First-principles data

- BiScO3 perovskite, unstressed R3c structure, pseudo-cubic axes ordered a ≤ b ≤ c: GGA-PBEsol (remark: the same calculation in PBEsol on the r2SCAN+rVV10 structure missed its lab check) electronic contribution to the permittivity along a 6.19, high-frequency dielectric constant along b 6.19, c-axis electronic dielectric constant 6.19
- gaseous SiF2I2, name: difluorodiiodosilane: ωB97M-V//ωB97X-D3(BJ) energy of the optimised cation relative to the vertically ionised molecule -0.38 eV
- SiH3SiH2SiH2* → SiH2SiH2* + SiH3* on Si-terminated Mo5Si3(110): harmonic transition-state theory on RPBE//rev-vdW-DF2 (remark: a bond is so stretched that an adsorbate may be little more than its pieces) log10 of the forward rate constant in s⁻¹ at 200 °C 8.9, log10 of the forward rate constant in s⁻¹ at 300 °C 9.5, log10 of the forward rate constant in s⁻¹ at 400 °C 9.9
- adsorbed Sb atom (Sb_ad) on free-standing monolayer 1T-HfSe2: r2SCAN+rVV10 (remark: not checked against measurements) formation energy for q = 0 with μ_Sb = E(bulk Sb) 2.26 eV
- N on O's site in amorphous In-Zn oxide (In:Zn = 2:1), at an O site originally bonded to Zn at 1.98 Å, In at 2.12 Å, In at 2.12 Å, In at 2.59 Å: HISS (remark: a learned potential made the glass; not checked against measurements, and a related check on crystals missed; one site in one model) incorporation energy of ½N2 into the O vacancy (initial charge 0, final charge -1, Fermi energy at the CBM, negative if exothermic) -0.70 eV, incorporation energy of ½N2 into the O vacancy (initial charge +2, final charge -1, Fermi energy at the CBM, negative if exothermic) 0.34 eV
- low quartz (O2Si), boron-arsenic pair (B_Si–As_Si), charge 0, atom: B with 4 O at 1.42 to 1.71 Å, part of the defect: PBEsol ΔSCF on r2SCAN geometries (remark: such values missed their lab check, which had only other elements) B 1s BE shift referenced to the boron-on-silicon defect with charge -1 1.27 eV
- Br2Mo (space group Cmce, orthorhombic): rev-vdW-DF2 maximum phonon frequency without LO-TO splitting 323 1/cm, E_ZPE 0.030 eV per atom, lattice vibrational entropy at T = 298 K per mol of formula units 109.5 J/(mol K)
- native cobalt oxide, modelled as wurtzite CoO(0001) with 5.7 bridging OH/nm², reaction Hf(OiPr)4 → Hf(OiPr)3* + OiPr* (Hf(OiPr)4 = tetraisopropoxohafnium), 1.40 nm² surface unit cell: r2SCAN+rVV10 length of the new Hf-O bond in the product 2.22 Å, length of the new O-Co bond in the product 2.02 Å
- CH3NH on the (10-11) surface of ruthenium: RPBE//rev-vdW-DF2 (remark: the same calculation in rev-vdW-DF2 missed its lab check) formation energy referenced to gas-phase CH4, NH3 and H2 0.70 eV
- AlH3I on the (111) surface of copper: optB88-vdW//rev-vdW-DF2 (remark: the same calculation in rev-vdW-DF2 missed its lab check; a bond is so stretched that an adsorbate may be little more than its pieces; some starts fell apart, so it may be short-lived) formation energy (reference species: Al(s), HI(g), H2(g)) -2.05 eV
- neutral K atom interacting with a neutral Ru atom in vacuum, lowest electronic state found, relative to the separated-atom limit: scalar-relativistic CCSD(T) (remark: not checked against measurements) two-body interaction energy at 1.3 Å separation 31.03 eV, two-body interaction energy at 1.4 Å separation 19.92 eV, two-body interaction energy at 1.5 Å separation 12.42 eV, two-body interaction energy at 1.6 Å separation 7.586 eV, two-body interaction energy at 2 Å separation 1.121 eV, two-body interaction energy at 2.2 Å separation 0.125 eV
- CH3C(O)CCCH2 adsorbate on Ru/Si-terminated RuSi(110) in the CsCl structure: rev-vdW-DF2 (remark: this method missed its lab check) formation energy referenced to gas-phase CH4, H2O and H2 5.47 eV
- aqueous [Hf(NH2O)(OH)(H2O)5]²⁺, dodecahedral, singlet, ligand bound by 1 O on N and 1 amine N; ligand, in any protonation state: hydroxylamine: B3LYP-D4/C-PCM with 12 explicit outer waters mean bond length from Hf to the ligand's O on N 2.089 Å, average Hf–N(amine) bond length 2.270 Å, ⟨r(Hf–OOH)⟩ 2.059 Å, mean Hf–O(aqua) distance 2.267 Å, count of donated hydrogen bonds to outer-sphere water 9, count of accepted hydrogen bonds from outer-sphere water 3
- RhCl(PF3)2···Si2H6 precursor complex on the gas-phase oxidative-addition pathway to Rh(SiH3)2Cl(PF3)2, multiplicity = 1: r2SCAN-D4//ωB97X-D3(BJ) (remark: not checked against measurements) enthalpy relative to the separated reactants at 298 K -95.9 kJ/mol
- surface step Ni(NO)(ads) → Ni(ads) + NO(ads) on NiSi2(111) with Si termination: harmonic transition-state theory on RPBE//rev-vdW-DF2 (remark: the surface itself rearranges; a lower minimum than the products' lies just after the saddle) log10 of the reverse rate constant in s⁻¹ at 300 °C, per site at unit coverages 7.9
- the reaction COH* → OH* + C* on Si-terminated CoSi2(111): harmonic transition-state theory on optB88-vdW//rev-vdW-DF2 (remark: the same calculation in rev-vdW-DF2 missed its lab check on barriers) log10 of the forward rate constant in s⁻¹ at 200 °C 3.9, log10 of the forward rate constant in s⁻¹ at 300 °C 5.4, log10 of the forward rate constant in s⁻¹ at 400 °C 6.5